mBEEF run on ScCoBN [P4/nmm], In substituting for Sc, 1 in 8 finished: density of states within about 0.4 eV of the Fermi energy = 0.279 states/eV per atom
DFT-HSE06 run on Hf₄C₂AsS [No. 187] finished: density of states within about 0.4 eV of the Fermi energy = 0.279 states/eV per atom
rVV10 run on Cu2Sb-type MnAlGe [P4/nmm], Sb substituting for Al, 1 in 8 finished: density of states within about 0.4 eV of the Fermi energy = 0.629 states/eV per atom, near-EF spin polarization = -20.29 %, net spin magnetic moment per cell = 15.47 Bohr magnetons, highest spin moment of any atom = 2.044 Bohr magnetons
HISS run on Hf₂Nb₂TiC₅ [No. 160], Ta on the Ti site, 1 of 4 replaced finished: density of states within about 0.4 eV of the Fermi energy = 0.213 states/eV per atom
optPBE-vdW run on AlB₃PSbAs₂ [No. 8] finished: density of states within about 0.4 eV of the Fermi energy = 0.054 states/eV per atom
r2SCAN-L run on D022 VAl₃ (remark: doubtful: the average over energy may be far from the value at the Fermi level itself, and can even change the other way) finished: density of states within about 0.4 eV of the Fermi energy = 0.272 states/eV per atom
DFT-HSE06 run on IrPt₃Sb₈ [No. 148], Bi on the Sb site (next to 3 Pt and 1 Sb), Bi doping level: 12.5% (remark: doubtful) finished: density of states within about 0.4 eV of the Fermi energy = 0.340 states/eV per atom
DFT-PBEsol run on α-Sr₂VO₄, Ce on the Sr site, 1 of 10 replaced finished: density of states within about 0.4 eV of the Fermi energy = 0.491 states/eV per atom, near-EF spin polarization = 64.89 %, net spin magnetic moment per cell = 6.24 Bohr magnetons, highest spin moment of any atom = 0.868 Bohr magnetons
DFT-PBEsol run on YPtNi [No. 157] finished: density of states within about 0.4 eV of the Fermi energy = 0.678 states/eV per atom
r2SCAN+SOC run on Ag₇Zn₂Ga₂ [No. 44] finished: density of states within about 0.4 eV of the Fermi energy = 0.244 states/eV per atom
LAK run on PdAu₂Ag₅ [No. 55], Ni on the Ag site (site 1 of 3), Ni doping level: 10% finished: density of states within about 0.4 eV of the Fermi energy = 0.397 states/eV per atom
MS-PBEl run on ordered Zr₀.₅Ti₀.₅Pd [No. 123] finished: density of states within about 0.4 eV of the Fermi energy = 0.937 states/eV per atom
DFT-PBEsol run on MoIr3 [P63/mmc], In substituting for Mo, 25% In finished: density of states within about 0.4 eV of the Fermi energy = 0.549 states/eV per atom
r2SCAN-L run on Ti2AgAl3 [C2/m], Au substituting for Ag, 1 in 6 finished: density of states within about 0.4 eV of the Fermi energy = 0.517 states/eV per atom
v2-sregTM run on Te6As7P [Pm] finished: density of states within about 0.4 eV of the Fermi energy = 0.212 states/eV per atom
DFT-r2SCAN run on La₃Ni₇Cu₂ [No. 12] finished: density of states within about 0.4 eV of the Fermi energy = 0.639 states/eV per atom
DFT-HSE06 run on L21 NbRu₂Al, Sb on the Ru site, Sb doping level: 25% finished: density of states within about 0.4 eV of the Fermi energy = 0.284 states/eV per atom
vdW-DF2 run on A15 Mo₃Si, Ag on the Mo site, 1 of 24 replaced (remark: doubtful: the average over energy may be far from the value at the Fermi level itself, and can even change the other way) finished: density of states within about 0.4 eV of the Fermi energy = 0.540 states/eV per atom
r2SCAN+SOC run on MgGa₆Al [No. 123], neutral Mg vacancy, simulation box of 32 atoms finished: density of states within about 0.4 eV of the Fermi energy = 0.348 states/eV per atom
DFT-PBEsol run on Mg₃Y₄Ir [No. 123], neutral Y-on-Ir antisite defect, simulation box of 32 atoms finished: density of states within about 0.4 eV of the Fermi energy = 0.953 states/eV per atom
DFT-PBEsol run on V₂Pt₃ [No. 139] finished: density of states within about 0.4 eV of the Fermi energy = 0.807 states/eV per atom
DFT-r2SCAN run on ordered Al₀.₅In₁.₅Cu [No. 42] finished: density of states within about 0.4 eV of the Fermi energy = 0.344 states/eV per atom, ΔE_mix vs. I4/mcm Al₂Cu and I4/mcm In₂Cu = 60.98 meV/atom
DFT-HSE06 run on Ni₃CuS₈ [No. 148] (remark: doubtful: the cells may be in different spin or electronic states, so their differences needn't come from the stated change) finished: density of states within about 0.4 eV of the Fermi energy = 0.437 states/eV per atom
DFT-r2SCAN run on Cr3Ir [Pm-3n], Ru substituting for Cr, 1 in 24 finished: density of states within about 0.4 eV of the Fermi energy = 1.227 states/eV per atom
DFT (LDA) run on LaRhPdGa₂ [No. 129] finished: density of states within about 0.4 eV of the Fermi energy = 0.564 states/eV per atom
rVV10 run on Hf₄ZrSe₆Te₄ [No. 156], neutral O interstitial, simulation box of 45 atoms finished: density of states within about 0.4 eV of the Fermi energy = 0.251 states/eV per atom
WC run on Cu₂AgAsS₄ [No. 5] finished: density of states within about 0.4 eV of the Fermi energy = 0.208 states/eV per atom
optB88-vdW run on Ti₂VTa₂C₅ [No. 8] finished: density of states within about 0.4 eV of the Fermi energy = 0.348 states/eV per atom
MS1 run on HfSeTe [P2/m] finished: density of states within about 0.4 eV of the Fermi energy = 0.155 states/eV per atom
DFT-r2SCAN run on Ru₃Pt₄NiAl₄ [No. 8], Pb on the Pt site (next to 3 Al and 5 Ru), 1 of 12 replaced finished: density of states within about 0.4 eV of the Fermi energy = 0.670 states/eV per atom
DFT-PBEsol run on D03-ordered Fe₃Al, Pt on the Al site, 1 of 8 replaced finished: density of states within about 0.4 eV of the Fermi energy = 0.998 states/eV per atom, near-EF spin polarization = -24.61 %, net spin magnetic moment per cell = 48.64 Bohr magnetons, highest spin moment of any atom = 2.411 Bohr magnetons
DFT-r2SCAN run on NiAs-type AlAs [No. 194], Cu on the Al site, Cu doping level: 16.7% finished: density of states within about 0.4 eV of the Fermi energy = 0.345 states/eV per atom